DFT results

PBE run on Cd5Se2Te3 (space group Cm), (010) surface, 4.6 Å film finished: γ_surf = 0.17 J/m²
RPBE run on GaAlNAs (space group P3m1), (11-20) surface, 7.1 Å film (remark: doubtful: it includes the strain energy of another functional's geometry) finished: γ_surf = -0.08 J/m²
PW91 run on GaAlS3 (space group Cc), (010) surface, 12.8 Å film (remark: doubtful: it includes the strain energy of another functional's geometry) finished: γ_surf = 0.48 J/m²
PBEsol run on (11-20)-oriented 2H-copper aluminum dioxide surface (space group P6_3/mmc), t_film = 4.3 Å finished: γ_surf = 1.58 J/m²
PBE run on (11-20)-oriented InGaNAs surface (space group P3m1), t_film = 3.8 Å (remark: doubtful: it includes the strain energy of another functional's geometry) finished: γ_surf = 0.40 J/m²
PBEsol run on SnO2 (space group P3221), (0001) surface, 10.6 Å film (remark: doubtful: it includes the strain energy of another functional's geometry) finished: γ_surf = 0.39 J/m²
r2SCAN run on (110)-oriented Nb2TaCN2 surface (space group I4mm), t_film = 4.4 Å finished: γ_surf = 1.32 J/m²
PET-OMat-S (machine-learned potential) run on (010)-oriented CGeSi4 surface (space group Imm2), t_film = 5.4 Å finished: γ_surf = 1.16 J/m²
PBE run on (10-10)-oriented alpha-nickel sulphide surface, t_film = 12.0 Å finished: γ_surf = 0.45 J/m²
SevenNet-l3i5 (machine-learned potential) run on HfMo (space group Cmmm), (010) surface, 12.3 Å film finished: γ_surf = 1.12 J/m²
PBEsol run on LiLaBi2 (space group P4/nmm), (100) surface, 9.1 Å film finished: γ_surf = 0.97 J/m²
MACE-MPA-0 (machine-learned potential) run on (11-20)-oriented Ti2CO surface (space group R-3m), t_film = 7.5 Å finished: γ_surf = 2.67 J/m²
MACE-MPA-0 (machine-learned potential) run on gallium aluminum arsenide (Ga2AlAs3) (space group Imm2), (100) facet, t_film = 6.1 Å finished: γ_surf = 0.61 J/m²
PBEsol run on (001)-oriented ordered Hf0.5Ti0.5O2 surface (space group P2/c), t_film = 7.7 Å (remark: doubtful: it includes the strain energy of another functional's geometry) finished: γ_surf = 1.28 J/m²
r2SCAN run on potassium mercury phosphide (K4HgP2) (space group R-3m), (11-20) facet, t_film = 8.4 Å (remark: doubtful: it includes the strain energy of another functional's geometry) finished: γ_surf = 0.35 J/m²
r2SCAN run on (100)-oriented ZrTiGe2Si2 surface (space group C2), t_film = 8.7 Å finished: γ_surf = 1.47 J/m²